formula, symmetry, system, functional, result
PdVSi2, Pmc2_1, -, PBEsol, "near-Fermi-level density of states (DOS, window half-width ≈ 0.2 eV) 0.695 states/eV per atom"
SnPbHf2O6, Amm2, (010)-plane biaxial strain: +2%, r²SCAN, average volume per atom 15 A^3/atom
vanadium-gallium, Cmmm, -, PBE, ΔH_f -0.1 eV/atom
Bi2Te3, -, "sheet, +1.5% biaxial strain in its plane", r²SCAN, ionization potential 5.7 eV